Calculated properties

MoNi in P4/nmm, no. 129
functional: PBEsol
electronic DOS in a window of about ±0.2 eV centered on the Fermi energy: 1.264 states/eV per atom
Fermi-surface average of vF: 2.120 10⁵ m/s

AgSe(110) surface in F4̄3m, no. 216, 10.5 Å thin film
functional: PBEsol
electronic DOS in a window of about ±0.2 eV centered on the Fermi energy: 0.937 states/eV per atom

WNbO₄(010) surface in Cmmm, no. 65, 3.5 Å thin film
functional: PBE
electronic DOS in a window of about ±0.2 eV centered on the Fermi energy: 0.526 states/eV per atom

MgO, (101̄0)-oriented film, ~14 Å thick, outermost Mg replaced by Cu
functional: PBEsol
electronic DOS in a window of about ±0.2 eV centered on the Fermi energy: 0.160 states/eV per atom
spin polarization near the Fermi level: -67.00 %
largest local spin magnetic moment μ_spin: 0.554 μB

CSi₃(112̄0) surface in R3m, no. 160, 10.0 Å thin film
functional: WC
electronic DOS in a window of about ±0.2 eV centered on the Fermi energy: 0.305 states/eV per atom

MnCuZn₂(110) surface in P4/mmm, no. 123, 5.8 Å thin film
functional: PBE
electronic DOS in a window of about ±0.2 eV centered on the Fermi energy: 0.625 states/eV per atom
spin polarization near the Fermi level: -25.72 %
largest local spin magnetic moment μ_spin: 3.422 μB

Li₂AuGa(110) surface in F4̄3m, no. 216, 8.7 Å thin film
functional: LDA
electronic DOS in a window of about ±0.2 eV centered on the Fermi energy: 0.292 states/eV per atom

PrHg₂(112̄0) surface in P6/mmm, no. 191, 5.1 Å thin film
functional: PBE
remark: not the ground state
electronic DOS in a window of about ±0.2 eV centered on the Fermi energy: 2.505 states/eV per atom
spin polarization near the Fermi level: 55.95 %
largest local spin magnetic moment μ_spin: 2.396 μB

HfZrSe₂Te₂ in P2/m, no. 10, 2D form, 1L
functional: revPBE
electronic DOS in a window of about ±0.2 eV centered on the Fermi energy: 0.185 states/eV per atom

ordered TiSi₀.₅Ge₀.₅ in C2/m, no. 12
functional: PBEsol
electronic DOS in a window of about ±0.2 eV centered on the Fermi energy: 0.530 states/eV per atom
Fermi-surface average of vF: 3.500 10⁵ m/s

Nb₂C(101̄0) surface in P3̄m1, no. 164, 5.4 Å thin film
functional: PBE
electronic DOS in a window of about ±0.2 eV centered on the Fermi energy: 1.036 states/eV per atom

AgTaS3 in Cmcm
functional: PBEsol
electronic DOS in a window of about ±0.2 eV centered on the Fermi energy: 0.051 states/eV per atom

CuAl2-type CrSb2 in I4/mcm, (101) surface, 6.5 Å film
functional: r2SCAN
electronic DOS in a window of about ±0.2 eV centered on the Fermi energy: 0.518 states/eV per atom
spin polarization near the Fermi level: 14.05 %
largest local spin magnetic moment μ_spin: 3.465 μB

LaO in Fm3̄m, no. 225
functional: PBE+D4
electronic DOS in a window of about ±0.2 eV centered on the Fermi energy: 0.493 states/eV per atom
Fermi-surface average of vF: 7.086 10⁵ m/s

cubic ScN
functional: PW91
electronic DOS in a window of about ±0.2 eV centered on the Fermi energy: 0.025 states/eV per atom

WC-type MoP(112̄0) surface, 6.4 Å thin film
functional: PBEsol
electronic DOS in a window of about ±0.2 eV centered on the Fermi energy: 0.750 states/eV per atom

Ti2AlN in P63/mmc
functional: PBEsol
electronic DOS in a window of about ±0.2 eV centered on the Fermi energy: 0.461 states/eV per atom

WMoSi4 in C2/m
functional: PBEsol
electronic DOS in a window of about ±0.2 eV centered on the Fermi energy: 0.085 states/eV per atom

AuCd-type MoIr(001) surface, 4.8 Å thin film
functional: PBEsol
electronic DOS in a window of about ±0.2 eV centered on the Fermi energy: 1.099 states/eV per atom

face-centered cubic Sn
functional: BLYP
electronic DOS in a window of about ±0.2 eV centered on the Fermi energy: 0.542 states/eV per atom
Fermi-surface average of vF: 14.23 10⁵ m/s

TiS₂ in P3̄m1, no. 164, 2D form, layer count 5
functional: SCAN
electronic DOS in a window of about ±0.2 eV centered on the Fermi energy: 0.082 states/eV per atom

Ag₂CuSn(010) surface in P2₁/m, no. 11, 6.8 Å thin film
functional: PBEsol
electronic DOS in a window of about ±0.2 eV centered on the Fermi energy: 0.353 states/eV per atom

InGaNAs in P3m1, no. 156
functional: RPBE
electronic DOS in a window of about ±0.2 eV centered on the Fermi energy: 0.304 states/eV per atom
Fermi-surface average of vF: 4.312 10⁵ m/s

YTaC₂(101̄0) surface in R3̄m, no. 166, 3.8 Å thin film
functional: LDA
electronic DOS in a window of about ±0.2 eV centered on the Fermi energy: 0.685 states/eV per atom